Simulation summary

r²SCAN run on CaIn2 (Imma) finished: density = 5.47 g/cm³, energy above competing phases = 61 meV/atom, cohesive energy = 2.83 eV/atom, states at Fermi level = 0.35 per eV per atom